DFT results

cubic O6PbSrVZr (space group No. 216) was studied in DFT-HSE06, where its computed band gap equals 0.00 eV.